DFT results

Gd in place of Hf at the head-to-tail 90° domain wall on (011) in polar orthorhombic (Pca21) Hf0.5Zr0.5O2, a twin that exchanges b and c, by the operation (a,c,b), cations ordered in planes that alternate along a, charge -1, defect at (0, 0, 0) of the non-polar parent's cell, one defect per 75 Å² of wall by r²SCAN+rVV10 -> shortest bond of Gd (at its best place at the wall) 2.17 Å, Bader charge of Gd (at its best place at the wall) 2.20 e, shortest bond of Gd (in its preferred domain) 2.17 Å, Bader charge of Gd (in its preferred domain) 2.20 e